DFT results

CaCd2O3 (space group P-3m1) by r²SCAN -> valence-band hole effective mass within the ab plane 0.90 m_0, effective hole mass along the crystallographic c axis 1.9 m_0
Ni2O(SO4) (space group C2/m) by r2SCAN+U shifted to the HSE06 gap -> long-wavelength refractive index 1.73, electronic dielectric constant 3.00, index of refraction n for 589 nm light 1.76, long-wavelength Δn 0.021, birefringence (λ = 589 nm) 0.020, Abbe no. 44
CuNbF6 (space group R-3) by r²SCAN -> EFG tensor eigenvalue V<sub>zz</sub> for Cu 0.032 ×10²¹ V/m², EFG asymmetry parameter η at the Cu site 0.00, absolute value of eQV_zz/h at the copper nucleus 0.169 MHz, highest Cu NQR frequency 0.085 MHz, EFG tensor eigenvalue V<sub>zz</sub> for Nb 0.21 ×10²¹ V/m², EFG asymmetry parameter η at the Nb site 0.00
LaPd2SiP (space group I4mm) by r²SCAN -> mean La Bader volume 20.2 Å^3, mean Pd Bader volume 18.1 Å^3, mean Si Bader volume 13.6 Å^3, mean P Bader volume 19.6 Å^3
TaRhCu (space group Ama2) by r²SCAN -> resistivity–mean free path product along the worst axis 30.8 ×10⁻¹⁶ Ω m²
Ta<sub>4</sub>CuP (space group P4/mcc) by r²SCAN -> partial DOS of Ta 5d states at E<sub>F</sub> per eV and Ta atom 0.81, partial DOS of Cu 3d states at E<sub>F</sub> per eV and Cu atom 0.19, partial DOS of P 3p states at E<sub>F</sub> per eV and P atom 0.086
BaMgAgGe2 (space group I-4m2) by r²SCAN (remark: metallic, and in good metals electrons carry most of the heat) -> κ<sub>e</sub> (Wiedemann–Franz, 300 K) 40 W/(m K), B/G ratio 1.41, longitudinal wave velocity 4.31 km s⁻¹, v<sub>t</sub> 2.60 km s⁻¹, v<sub>m</sub> 2.87 km s⁻¹, T<sub>Debye</sub> 298 K, κ<sub>ph</sub>,min 0.64 W/(m K)
GeSb2Se4 (space group R3m) by r2SCAN+rVV10 -> elastic tensor component C<sub>11</sub> 92.6 GPa, elastic tensor component C<sub>12</sub> 27.9 GPa, elastic tensor component C<sub>13</sub> 21.5 GPa, elastic tensor component C<sub>33</sub> 37.3 GPa, elastic tensor component C<sub>44</sub> 23.9 GPa, elastic tensor component C<sub>14</sub> 12.1 GPa
EuAgP4O12 (space group P21/c) by r²SCAN -> average Ag Bader charge 0.80 e, average Eu Bader charge 2.28 e, average P Bader charge 3.88 e, average O Bader charge -1.55 e
AgAu<sub>5</sub>Si (space group P4/mmm) by r²SCAN -> shear modulus of elasticity 28.3 GPa, E-modulus 79.3 GPa, Poisson's ratio 0.40, mass per unit volume 15.1 g/cm3, modulus of hydrostatic compression 135 GPa, universal anisotropic index 0.16
CaIr<sub>2</sub>Ga<sub>3</sub> (space group Cmcm) by r²SCAN -> imaginary part of the interband dielectric function at 3 eV 6.8, imaginary part of the interband dielectric function at 5 eV 9.2
LaMgIn (space group P-62m) by r²SCAN -> heat of formation -0.54 eV/atom
Mn2(CO3)3 (space group P1) by r2SCAN+U -> C–O nearest-neighbor distance 1.25 Å, Mn–O nearest-neighbor distance 1.89 Å
I<sub>2</sub>BrCl (space group Cmc2<sub>1</sub>) by r2SCAN+rVV10 -> m<sub>e</sub>* along c 0.46 m_0, electron m* (∥ b) 3.5 m_0, effective electron mass in the a direction 11 m_0
Ba<sub>2</sub>MgBiAs (space group Cmc2<sub>1</sub>) by r2SCAN+rVV10 shifted to the HSE06 gap -> a-axis refractive index at 589 nm 3.48, refractive index along the b axis at 589 nm 4.02, refractive index along the c axis at 589 nm 4.18
Ba<sub>3</sub>Cr<sub>2</sub>ZrO<sub>9</sub> (space group C2) by HSE -> theoretical E<sub>g</sub>^dir 2.33 eV